Calculated properties

Co₃FePt₄ (P4̄m2), ε_biax = +1.5% in the (001) plane; EAM (force field); energy relative to the unstrained cell 2.529 meV/atom; mean in-plane stress, positive in tension 2.013 GPa
HfTiO4 (Pc), +2.4% uniaxial strain along [010]; MACE-MPA-0 (machine-learned potential); energy relative to the unstrained cell 3.883 meV/atom; uniaxial stress, positive in tension 4.558 GPa